Calculated properties

ScB3N4 (P-43m, #215), ordered variant in P-42m
functional: HSE06
remark: doubtful: a label or description may not fit the structure that was computed
energy relative to the P-43m order: 0.000 meV/atom

PbGe4O9 (lead tetragermanate) (C2, #5)
functional: MACE-MPA-0 (machine-learned potential)
energy of formation: -1.8 eV/atom

TaSe2 (tantalum diselenide) (Fmm2, #42)
functional: r²SCAN+D3(BJ)-ATM
density of states within about 0.2 eV of the Fermi level: 0.772 states/eV per atom
mean Fermi velocity: 2.713 10⁵ m/s

PtCoCu6 (P4/mmm, #123), (001) plane strained biaxially by +2.4%, remaining dimensions unchanged
functional: PBEsol
density of states within about 0.2 eV of the Fermi level: 0.832 states/eV per atom
spin polarisation near the Fermi level: -59.58 %
largest spin moment on one atom: 1.496 μB
mean in-plane stress, positive in tension: 8.234 GPa